Computed values

MoN in P6$_3$/mmc, #194, C$_{\mathrm{i}}^{×}$, -1% biaxial (0001) strain, 32-atom supercell, Mo-rich conditions; PBE; E$_f$ 3.66 eV
NbRu$_2$Al in Fm$\bar{3}$m, #225, (110)-oriented surface, 4.3 Å thin film; optB88-vdW; work function Φ 4.93 eV